When ordered Mg2Zr0.5Ti0.5O4 (space group P-1) is calculated with rigid-ion Morse (force field), the bulk modulus is 149 GPa. When ScIrGa2 (space group P21/m) is calculated with PBEsol, the bulk modulus is 131 GPa.